{"compound": "Pd5Cu4", "space_group": "I4/mmm", "system": "(110) surface plane, 5.7 Å thick layer", "method": "HSE06 hybrid DFT", "remark": "doubtful: it includes the strain energy of another functional's geometry", "surface energy [J/m2]": 1.43}
{"compound": "Cr2O3", "space_group": "Immm", "system": "(010) surface plane, 7.7 Å thick layer", "method": "MACE-MPA-0 (machine-learned potential)", "remark": "not the ground state", "surface energy [J/m2]": 1.31}